Calculated properties

With r2SCAN+rVV10, we obtain for Y6AlSb2 [P-62m] a magnetisation μ_0M of 0.27 T and a spin polarization at E_F of -63 %.